First-principles data

## α-quartz SiO2 (P3221), vacancy of O next to a vacancy of O, charge +1, spin 1/2, about C1 symmetry
PBEsol on HSE06 geometries results
remark: this charge is never the stable one
total spin population on the O atoms: 0.23 electrons
total spin population on the Si atoms: 0.77 electrons

## ZnO (zinc(II) oxide), oxygen–zinc divacancy (V_{O}–V_{Zn}), charge state +2, S = 1, approximately Cs symmetry
HSE06 hybrid DFT results
total spin population on the O atoms: 1.96 electrons
total spin population on the Zn atoms: 0.04 electrons